DFT results

Mo3Si (Pm-3n, No. 223), Cr-on-Si substitution (Cr_Si) by r2SCAN => Bader charge on Cr 0.37 e, magnetic moment on the Cr atom 2.47 μ_B, relaxation volume ΔV_rel 2.5 Å³, minimum Cr-Mo distance 2.74 Å
W2N (I41/amd), interstitial Cr by r2SCAN => Bader charge on Cr 0.30 e, magnetic moment on the Cr atom 0 μ_B, relaxation volume ΔV_rel 18.1 Å³, minimum Cr-N distance 2.08 Å, minimum Cr-W distance 2.20 Å
clean Mo(110), Cr atom (bonded to 6 C) of intact adsorbed Cr(CO)6, adsorbate coverage of 0.89 per nm² by r2SCAN on r2SCAN+rVV10 geometries => ground-state Bader charge of Cr 1.16 e, Q_Bader of Cr (final state, incl. core-hole charge) 0.90 e, screening electrons gained by the adsorbate with the core hole (Bader count, which overstates charge transfer) 0.94
Ta (Im-3m, No. 229), substitutional Cr (Cr_Ta) by r2SCAN => Bader charge on Cr -0.22 e, magnetic moment on the Cr atom 0 μ_B, relaxation volume ΔV_rel -6.2 Å³, minimum Cr-Ta distance 2.76 Å